* titanium trisulfide, neutral titanium on the sulfur site (4-fold site) in a sheet, periodic cell with 32 atoms: GGA-PBEsol (remark: doubtful: the moment doesn't fit the electron count, so bands are partly filled on this k-mesh) total spin moment ms of the cell 1.778 Bohr magnetons, largest local spin magnetic moment μ_spin 0.557 Bohr magnetons
* rhombohedral Ag5Cu3 [R3m, #160]: EAM (force field) C44 31.73 GPa, Poisson's ratio (Voigt–Reuss–Hill average) 0.354, longitudinal sound velocity vl (polycrystalline) 4.299 km/s, polycrystalline transverse sound velocity 2.043 km/s, Debye temperature from elastic constants 276.1 K